DFT results

O diffusion along the coincidence interface of Ir(111) with N-terminated TiN(111), matched at 16:13 surface cells, rotated by 13.9°, TiN strained by 0.8% and 0.8% | PBEsol (remark: the same calculation in r2SCAN missed its lab check; an idealized interface; metastable, as the host can rebuild around the defect; some host atoms leave their sites in the lowest form) | O interstitial migration barrier along [-101] 1.93 eV | O interstitial migration barrier along [1-21] 1.93 eV
lattice diffusion of O in Mo | r2SCAN (remark: this method missed its lab check; the path in the bulk is nearly flat, and its top is unsure) | E_mig (interstitial O) 0.02 eV